Calculated properties

Within rev-vdW-DF2, CH2 adsorbed on Rh(111) already carrying 11.9 F adatoms per square nanometre (supercell area of 1.01 nm²) (remark: this method missed its lab check on clean surfaces) is found to have a formation energy w.r.t. CH4(g) + H2(g) of 1.04 eV and an adsorption energy penalty vs. the clean surface (positive = weaker binding) of 0.38 eV.
the cyclo-CH2CH2CH2CH2CH adsorption structure on Ir(100) was studied in RPBE//rev-vdW-DF2 (remark: the same calculation in rev-vdW-DF2 missed its lab check), where its formation energy w.r.t. CH4(g) + H2(g) equals 4.79 eV.
Zr(cyclo[CCHCHCHCH])Cl3 adsorbed on Al-terminated D023-ZrAl3(110) was studied in RPBE//rev-vdW-DF2 (remark: the same calculation in rev-vdW-DF2 missed its lab check), where its ΔE_f [Zr(s), CH4(g), HCl(g), H2(g) reference] equals 1.20 eV.